The (110) surface of L12 Pt3Zn (Pm-3m) (ending in half a plane of Pt over PtZn) was studied in r²SCAN, where its work function equals 5.01 eV.
Within r²SCAN, a Sr2Ir4AlSi3(001) slab (P-4m2) (outermost layer half a layer of Sr, subsurface Si) is found to have a work function of 1.62 eV.
Within r²SCAN, a (310)-oriented surface of cubic strontium molybdate(IV) (outermost layer SrMoO, subsurface 2 O) is found to have a work function of 2.60 eV.
The (100) surface of La4AsSe3 (I4/mmm) (ending in La4AsSe3 over La4AsSe3) was studied in r2SCAN+rVV10, where its work function equals 2.40 eV.
a ScTaRu2(001) slab (P4/mmm) (outermost layer Sc, subsurface Ru) was studied in r²SCAN, where its work function equals 3.51 eV.
a Nb5AlSn2(110) slab (I4/mcm) (outermost layer Nb2Sn2, subsurface 2 Nb) was studied in r²SCAN, where its work function equals 4.29 eV.
Within r²SCAN, a Mg5CrRh6(101) slab (Immm) (outermost layer 2 Mg, subsurface 2 Rh and MgCr) is found to have a work function of 3.68 eV.
Within r²SCAN, a Ta4Nb3(10-11) slab (R-3m) (outermost layer Nb, subsurface Ta) is found to have a work function of 3.88 eV.